[PBE0-D3(BJ)//ωB97X-D3(BJ)] the gas-phase ion-pair formation e⁻ + SnCl4(py) → SnCl4⁻ + pyridine⁺ + e⁻, py: pyridine (remark: not checked against measurements): thermochemical threshold at 0 K = 7.12 eV